Calculated properties

* rhombohedral Hf6N7Ti (R-3m, No. 166), O(N) (site 2 of 4), 14.3% O doping: DFT-PBEsol DOS near E_F (about ±0.4 eV) 0.337 states/eV per atom
* monoclinic CMo2NRu2 (Pm, No. 6), N(Ru)× (next to 2 C and 1 N), 36-atom host supercell, chemical potentials taken from the elemental phases: DFT-PBEsol (remark: doubtful: it relaxed to a cell whose proportions differ from the given one's by over 8%) formation energy 1.40 eV
* Hf2Nb2TiC5 (R3m), neutral Hf vacancy (site 1 of 2), 40-atom cell: rev-vdW-DF2 DOS near E_F (about ±0.4 eV) 0.255 states/eV per atom
* tetragonal As2CdCs2Sr (P-4m2, No. 115), P(As), 1-in-16 replacement: DFT-HSE06 length of lattice vector a 5.015 Å, cell parameter along the c axis 8.597 Å, average distance from the impurity site to the 4 nearest atoms 2.917 Å, volumetric strain based on volume per atom -0.383 %
* Co4AgSe8 (F-43m), (001) surface, 10.0 Å film: DFT-r2SCAN DOS near E_F (about ±0.2 eV) 0.544 states/eV per atom
* orthorhombic CrIr5 (010) surface (Cmmm, No. 65), film 11.4 angstroms in thickness: DFT-r2SCAN (remark: doubtful) electron work function 5.31 eV
* GeIn2La3, (10-10)-oriented slab, approximately 9 Å thick, indexed in the ordered unit cell, with Al on the outermost In sites: DFT-PBEsol DOS near E_F (about ±0.2 eV) 0.892 states/eV per atom
* trigonal As4Cu2Mg2Sr3 (P-3m1, No. 164): PET-OMat-S+D3(BJ) (machine-learned potential) bulk elastic modulus 57 GPa
* RhCu3Al6 (P3m1), (11-20) surface, 6.2 Å film: r2SCAN+D3(BJ) (remark: doubtful: it includes the strain energy of another functional's geometry) surface energy per unit area 1.72 J/m2
* monoclinic AlAu6Y (010) surface (C2/m, No. 12), film 4.3 angstroms in thickness: DFT-r2SCAN electron work function 4.63 eV
* orthorhombic Al12Nb2TiW (Cmm2, No. 35), Nb(Al)× (next to 8 Al, 3 Nb and 1 W), 48-atom host supercell, chemical potentials taken from the elemental phases: DFT-PBEsol formation energy 1.36 eV
* monoclinic Al3InO6 (Cm, No. 8): PBEsol+D3 computed band-gap energy 3.21 eV